| crystal | case | method | remark | result |
|---|---|---|---|---|
| a-InGaZnO4 at a low density of 4.75 g/cm³ | O atom (bonded to 1 In, 1 Ga and 1 Zn at 1.83 to 2.09 Å) (the lower in coupling of 2 such), undefected host, quenched structure no. 7 | r2SCAN with semicore states | such values missed their lab check; a learned potential made the glass | ¹⁷O quadrupole coupling constant (C_Q) 4.09 MHz |
| (di-sec-butylamino)silane adsorbed on bare Cu(111) | coverage 1.14 per nm², intact | rev-vdW-DF2 | the same calculation in r2SCAN+rVV10 missed its lab check | E_slab+ads − E_slab − E_ads,free -0.98 eV |
| amorphous In-Zn oxide (In:Zn = 5:1) | O atom (neighbours In at 2.09 Å (which has 4 O), In at 2.13 Å (4 O), In at 2.26 Å (6 O), In at 2.34 Å (6 O); 2.61 Å from the defect) at an O vacancy (charge +2; the missing O was bonded to 3 In and 1 Zn; nearest metals Zn at 2.5 Å, In at 2.6 Å, In at 2.7 Å, In at 2.7 Å and In at 3.0 Å) | r2SCAN meta-GGA | not checked against measurements; a learned potential made the glass; without the cell's charged background, about 0.2 eV higher per unit of positive charge; with the core hole its sign may differ | O 1s XPS binding energy shift (initial-state approximation) referenced to the mean of all O sites in the defect-free film 0.88 eV; initial-state contribution to the O 1s binding energy shift, referenced to the same atom with no defect present 0.67 eV |
| SiI adsorbed on Mo(110) | - | rev-vdW-DF2 | - | Bader net charge Q_ads -0.38 e; ΔWF on adsorption, 1.12 nm² per adsorbate 0.22 eV; largest harmonic frequency of the adsorbed species 450 1/cm |
| amorphous SiO2 with 4.1 OH per nm² | reaction Ru(PhEt)(Et-chd) → Ru(PhEt)* + Et-chd (Ru(PhEt)(Et-chd) = (1-ethyl-1,4-cyclohexadiene)(ethylbenzene)ruthenium) at a full inhibitor layer of acetic acid (bound by AcOH + OH* → C2H3O2* + H2O; 3.4 per nm²), less one molecule per cell,, 1.45 nm² cell, gas at 10 Pa | transition-state theory on optB88-vdW//r2SCAN+rVV10 | not checked against measurements; from a constrained structure, not a true saddle; one patch of a glass that a learned potential made; the constraint may raise the top; the slab has a lower form; the true top may be higher; with estimated vibrations | log10 of the probability of reaction per gas-surface collision at 250 °C -19.5 |
| amorphous Al2O3 with 7.2 OH/nm² | reaction O-H* + MoCl5 → O-MoCl4* + HCl at a full inhibitor layer of dichlorodimethylsilane (bound by SiMe2Cl2 + H* → SiC2H6Cl* + HCl; 3.6 per nm²), cell footprint 1.11 nm², gas pressure set to 10 Pa | transition-state theory on r2SCAN+rVV10 | not checked against measurements; from a constrained structure, not a true saddle; one patch of a glass that a learned potential made; the final products' energy is unknown; the slab has a lower form; with estimated vibrations | log10 of the net rate per site in s⁻¹ at 250 °C, for this reaction in the absence of competing ones -43.6; log10 of the net rate per site in s⁻¹ at 400 °C, for this reaction in the absence of competing ones -34.5; log10 of the net rate per site in s⁻¹ at 550 °C, for this reaction in the absence of competing ones -28.6 |
| Si36N22C28H54 model of a-SiCN:H at 39 at% H | reaction Si-H + HBr → Si-Br + H2 of one molecule with one Si-H bond, one typical bond, r(Si–H) = 1.5 Å, CN(attacked Si) = 1 H + 1 N + 2 C, CN(leaving H) = 1 Si | rev-vdW-DF2 on r2SCAN+rVV10 geometries | the same calculation in r2SCAN+rVV10 missed its lab check on reaction energies; the glass is a bond-switching model | reaction energy ΔE (from the isolated molecule and bare glass, byproduct released as gas, negative if favorable) -1.03 eV |
| dissociation of surface-bound cyclo[CH(SiH)CHCHCHCH] into cyclo[CH(Si)CHCHCHCH]* and H* on CoSi2(111) terminated by Si | - | rev-vdW-DF2 | this method missed its lab check | energy barrier for the surface reaction from the adsorbed initial state 0.88 eV |
| amorphous HfO2 with 6.7 OH/nm² | reaction Hf(NMe2)4 → HfC8H24N4(H)* (in which the surface's O-H bond parts, with what it took from the surface in brackets; Hf(NMe2)4 = tetrakis(dimethylamido)hafnium) at a full inhibitor layer of ethanethiol (bound by EtSH + OH* → C2H5S* + H2O; 3.3 per nm²), cell footprint 1.19 nm², gas pressure set to 10 Pa | transition-state theory on rev-vdW-DF2//r2SCAN+rVV10 | not checked against measurements; an unconfirmed saddle; one patch of a glass that a learned potential made; the product can fall back, so it assumes a further step that takes 1 s; with estimated vibrations | log10 of the net rate per site in s⁻¹ at 150 °C, for this reaction in the absence of competing ones -8.1; log10 of the net rate per site in s⁻¹ at 250 °C, for this reaction in the absence of competing ones -10.5; log10 of the net rate per site in s⁻¹ at 350 °C, for this reaction in the absence of competing ones -12.2 |
| CHCCHCCH adsorbed on Ru(0001) | - | optB88-vdW//rev-vdW-DF2 | the same calculation in rev-vdW-DF2 missed its lab check | formation energy referenced to gas-phase CH4 and H2 4.73 eV |
| reaction 1/2 [RhCl(CO)2]2(g) → Rh(s) + 2 CO(g) + Cl(g) | - | RPBE//rev-vdW-DF2 | this method missed its lab check, putting depositions too far uphill | reaction energy without zero-point or thermal corrections 3.87 eV; free energy of reaction, ΔG_r, at 200 °C and a partial pressure of 1 bar for each gas 2.19 eV; free energy of reaction, ΔG_r, at 300 °C and a partial pressure of 1 bar for each gas 1.87 eV; free energy of reaction, ΔG_r, at 400 °C and a partial pressure of 1 bar for each gas 1.55 eV |
| Hf(OiPr)4 adsorbed on β-Si3N4(0001) with 6.0 F and 6.0 NH per nm² | molecularly adsorbed at 0.67 per nm² | RPBE-D3//r2SCAN+rVV10 | not checked against measurements; counts from the monomer, though the vapour can be largely dimers | E_slab+ads − E_slab − E_ads,free -0.95 eV |